DFT results

Calculations on an F atom (bonded to C) of intact adsorbed CH2F2 on a-HfO2 (6.7 OH/nm²) (coverage 0.84 per nm²) with r²SCAN ΔSCF on r²SCAN+rVV10 geometries (remark: its lab check passed, but had no case like this; one small patch, and a learned potential made the glass) yield a core-level F 1s binding energy (from the vacuum level of the adsorbate-free surface, calibrated to one measured line) of 692.62 eV.